{"formula": "ZnGaAlS2O2", "sg": "C2", "xc": "HISS", "volume [A^3/atom]": 16}
{"formula": "ScN", "sg": "P-6m2", "xc": "r2SCAN", "density [g/cm^3]": 4.166, "mean distance to the closest neighbouring atom [Å]": 2.280, "cell length a [Å]": 3.101, "c-axis length [Å]": 2.823, "⟨d_NN⟩ (Sc site, 6-fold coordination) [Å]": 2.280, "observed": "ScN (cubic, Fm-3m): density 4.21 g/cm³ (theoretical (fully dense) density)"}
{"formula": "Cu2SO", "sg": "Fmmm", "xc": "r2SCAN", "density [g/cm^3]": 5.135, "mean distance to the closest neighbouring atom [Å]": 2.045, "cell length a [Å]": 6.206, "unit cell dimension b [Å]": 6.521, "c-axis length [Å]": 11.20, "average distance from O to its 4 nearest neighbors [Å]": 2.051}
{"formula": "stannite-type Ag2ZnSnS4", "xc": "optB88-vdW", "volume [A^3/atom]": 23}